Computed values

Ag3AsO4 (silver orthoarsenate) [R3c, No. 161], n-type carriers by HSE06 + SOC => Seebeck coefficient at 300 K (doping 1e+18 per cm³) -365 μV/K, Seebeck coefficient at 300 K (doping 1e+19 per cm³) -178 μV/K, Seebeck coefficient at 300 K (doping 1e+20 per cm³) -51 μV/K